DFT-HSE06 gives In_Al (next to 6 Al, 3 Co, 2 Ni and 3 Rh) in trigonal RhCoNiAl3 in #156 (16.7% In) (remark: doubtful) a net spin moment of the cell of 3.717 μB.
DFT-HSE06 predicts that orthorhombic Sc3CoCu2 in #65 (remark: doubtful: it includes the strain energy of another functional's geometry) has an energy of formation of -0.30 eV/atom.
DFT-HSE06 predicts that the hexagonal Y6GaSn2 (10-10) surface in #189 (14.2 Å film) has a theoretical band gap of 0.00 eV.
DFT-PBEsol predicts that tetragonal Au5CuBi4 in #79 has a density of states within about 0.2 eV of the Fermi level of 0.438 states/eV per atom, a shear modulus (Hill average) of 22.33 GPa, a Young's modulus (Hill average) of 62.09 GPa, an elastic constant C11 of 134.3 GPa, an elastic constant C12 of 81.60 GPa and an elastic constant C13 of 71.17 GPa.
MS0 gives a freestanding sheet of SnSSe (remark: doubtful: the cell isn't fully relaxed) an ionization energy of 6.58 eV.
DFT-PBEsol gives the orthorhombic YbCeSe3 (100) surface in #63 (4.0 Å film) (remark: doubtful: the smearing may have much effect on the result) a theoretical smallest direct gap of 0.223 eV.
DFT-HSE06 gives the orthorhombic Ti3TaMo8 (001) surface in #71 (14.3 Å film) a theoretical band gap of 0.00 eV.
DFT-HSE06 gives the tetragonal CsKS (100) surface in #129 (15.1 Å film) a surface energy of 0.22 J/m2.
PET-MAD-S 1.6 (machine-learned potential) predicts that orthorhombic Y3Sn4 in #63 has a bulk modulus of 61 GPa.
DFT-PBEsol predicts that orthorhombic Cd5Se3Te2 in #44 (remark: doubtful: the gap is so narrow that the bands may be inverted) has a mean electron mass of 0.04 m_e.
HISS+SOC gives the orthorhombic SrAgAl2Si (100) surface in #44 (4.2 Å film) a work function of 3.49 eV.
DFT-HSE06 predicts that the rhombohedral CoPtNiSi3 (11-20) surface in #160 (7.4 Å film) (remark: doubtful: it includes the strain energy of another functional's geometry) has a surface energy of 1.62 J/m2.
PBEsol+D3(BJ) predicts that monoclinic SnAsTe3 in #11 (remark: doubtful: it includes the strain energy of another functional's geometry) has an energy of formation of -0.06 eV/atom.
rSCAN predicts that the trigonal AlGaN2 (11-20) surface in #156 (4.7 Å film) has an ionization energy of 5.69 eV.
DFT-PBEsol predicts that HfTa2Ge2 in P4/mbm has a volume of 16.8 Å³/atom.
SOGGA11 predicts that Se substituting for P (site 1 of 3) in W2P3 in C2/m (1 in 18) (remark: doubtful: it includes the strain energy of another functional's geometry) has a substitution energy of 0.53 eV.
DFT-r2SCAN gives the orthorhombic NbCo5 (100) surface in #65 (3.6 Å film) a surface energy of 2.42 J/m2.
DFT-r2SCAN gives Mn6IrCo in P-6m2 a lattice constant a of 5.041 Å and a lattice constant c of 3.954 Å.
DFT-r2SCAN predicts that LaYO3 in Pmn21 has an energy of formation of -3.72 eV/atom.
DFT-PBEsol gives orthorhombic Sc4FeCo3 in #69 (remark: doubtful: it relaxed to a cell whose proportions differ from the given one's by over 8%) a volume of 14.5 Å³/atom.
DFT-r2SCAN gives orthorhombic W4NbMoGe4Si8 in #38 a mean distance from Nb to its 10 nearest neighbours of 2.662 Å.
DFT-r2SCAN predicts that W substituting for Pu in PuSb in Fm-3m (25% W) has a density of states within about 0.4 eV of the Fermi level of 1.269 states/eV per atom, a spin polarisation near the Fermi level of 91.88 %, a net spin moment of the cell of 17.95 μB and a largest spin moment on one atom of 4.890 μB.
DFT (LDA) predicts that a (110) slab of HgZnS2 (about 8 Å thick (on the ordered crystal's own axes), with Se for the outermost S) has an ionization energy of 5.73 eV.
DFT-HSE06 predicts that the triclinic CsTiSeS2 (110) surface in #2 (3.4 Å film) (remark: doubtful: the k-mesh, or the interpolation on it, may be too coarse) has an ionization energy of 3.66 eV.